DFT results

formula, space group, functional, electron effective mass [electron masses]
C7H6ClFN2S, P-1, r²SCAN+rVV10, 4.30
KNdSiS4, P2_1, r²SCAN+rVV10, 1.30